HSE predicts that HfInZr6 (P-6m2) has a density of states within about 0.4 eV of the Fermi level of 0.602 states/eV per atom.
r²SCAN gives ordered Al0.5In0.5B2 (Pmma) (superlattice period 2 + 2) a density of states within about 0.4 eV of the Fermi level of 0.152 states/eV per atom, a shear modulus (Hill average) of 70.22 GPa, a Young's modulus (Hill average) of 184.0 GPa, a Poisson's ratio (Hill average) of 0.310, a longitudinal speed of sound in a polycrystal of 7.086 km/s and a transverse speed of sound in a polycrystal of 3.715 km/s.
vdW-DF-C09 gives KRuO3 (Pm-3m) a density of states within about 0.4 eV of the Fermi level of 0.755 states/eV per atom.
MVS gives ordered Ta0.5Nb0.5Pd (Pmma) (superlattice period 1 + 1) a density of states within about 0.4 eV of the Fermi level of 0.674 states/eV per atom.